Q: What does r2SCAN give for the (11-20) surface of NiAgCu2 in R-3m (7.9 Å film)?
A: The net spin moment is 0.10 μ_B/atom.

Q: What does PBEsol+DMFT give for NiAuSn8Sb10 in Cmmm, no. 65?
A: The theoretical band-gap energy is 0.00 eV.

Task: estimate the r2SCAN result for Ru substituting for Rh (next to 10 Co and 2 Rh) in Rh3Co7 in Cm (1 in 9).
Answer: unit-cell parameter a 4.456 Å, b 12.94 Å, c lattice constant 4.112 Å, average bond length at the dopant site (12 nearest neighbors) 2.565 Å and per-atom volume change ΔV/V_0 0.050 %

Task: estimate the GFN1-xTB (tight binding) result for Pb10TeSSe8 in P-1, no. 2.
Answer: transverse elastic wave velocity in the polycrystal 2.192 km/s and Debye temperature derived from elastic moduli 245.8 K

Q: What does HSE06 give for substitutional Ge on the Si site (site 1 of 2) in NbTi2Si2C5 in P3m1, no. 156 (1 out of 8)?
A: The substitution energy is 1.17 eV.

Q: What does HSE06 give for LaAg4Al2 in I4/mmm, no. 139 (remark: doubtful: it includes the strain energy of another functional's geometry)?
A: The enthalpy of formation is -0.27 eV/atom.

Q: What does r2SCAN give for the (100) facet of Cs3Rb2I5 in C2/m, no. 12 (7.6-Å-thick slab)?
A: The ionisation energy is 4.85 eV.

Q: What does LDA give for the (010) surface of LiAuP2 in C2/m (4.8 Å film) (remark: doubtful: it includes the strain energy of another functional's geometry)?
A: The surface energy per unit area is 0.61 J/m2.

Task: estimate the PBEsol+D3 result for the (010) facet of MgHgS2 in Cm, no. 8 (8.2-Å-thick slab).
Answer: theoretical lowest direct bandgap 1.777 eV

Task: estimate the HSE12s result for a neutral Zn vacancy (site 3 of 3) in Ba2Pt3PdZn4 in P-4m2 (30-atom cell).
Answer: near-Fermi-level density of states (DOS, window half-width ≈ 0.4 eV) 0.253 states/eV per atom

Q: What does r2SCAN give for a neutral Mn vacancy in BaMnIrAs2 in I-4m2 (25-atom cell) (remark: not the ground state)?
A: The average nearest-neighbor outward relaxation at the defect site is -0.238 Å and the maximum atomic displacement in the host lattice is 0.252 Å.

Q: What does r2SCAN give for the neutral Mg self-interstitial in MgV2O6 in C2/m, no. 12 (27-atom supercell)?
A: The total spin magnetic moment of the cell is 2 μB.

Q: What does r2SCAN+D3(BJ) give for substitutional Pd on the Ta site (site 2 of 2) in 6R-TaSe2 (1 out of 8)?
A: The near-Fermi-level density of states (DOS, window half-width ≈ 0.4 eV) is 0.335 states/eV per atom.

Q: What does HSE03 give for substitutional Cu on the Ir site in tetragonal VIr (1 out of 16) (remark: doubtful: the cells may differ in a second way, such as a distortion that only some of them made, so their differences needn't come from the stated change)?
A: The near-Fermi-level density of states (DOS, window half-width ≈ 0.4 eV) is 0.659 states/eV per atom.

Q: What does SCAN give for a sheet of In2Ga2S3Se in Cm (2 layers) (remark: doubtful)?
A: The EA is 4.41 eV.

Task: estimate the HSE06 result for a neutral N vacancy defect in La2YGaN in P4/mmm, no. 123 (30-atom supercell).
Answer: near-Fermi-level density of states (DOS, window half-width ≈ 0.4 eV) 0.471 states/eV per atom